First-principles data

PbTiO3/LaAlxSc1−xO3 (x = 0.5) heterojunction on a (001) Ca0.5Pb0.5Zr0.5Ge0.5O3 substrate; a dielectric-dependent hybrid + spin-orbit coupling; hole barrier from PbTiO3 into LaAl0.5Sc0.5O3: 1.14 eV; calculated Eg(PbTiO3): 2.46 eV; calculated Eg(LaAl0.5Sc0.5O3): 6.38 eV
β-Al0.5In0.25Ga1.25O3/β-Al1.5In0.25Ga0.25O3 heterojunction on a (−201) β-Al0.75Ga1.25O3 substrate; a dielectric-dependent hybrid + spin-orbit coupling (remark: this method failed a lab check: barrier for holes); hole barrier from β-Al0.5In0.25Ga1.25O3 into β-Al1.5In0.25Ga0.25O3: 0.352 eV
LaLuO3/LaInO3 heterojunction on a (001) LaInO3 substrate; a dielectric-dependent hybrid + spin-orbit coupling; hole barrier from LaLuO3 into LaInO3: 0.187 eV; calculated Eg(LaLuO3): 6.61 eV; calculated Eg(LaInO3): 4.78 eV
InAs0.3125P0.6875/Si0.125Ge0.75Sn0.125 on In0.8125Ga0.1875P(110); HSE06 + spin-orbit coupling; hole barrier from InAs0.3125P0.6875 into Si0.125Ge0.75Sn0.125: -0.723 eV; calculated Eg(InAs0.3125P0.6875): 1.06 eV; calculated Eg(Si0.125Ge0.75Sn0.125): 0.389 eV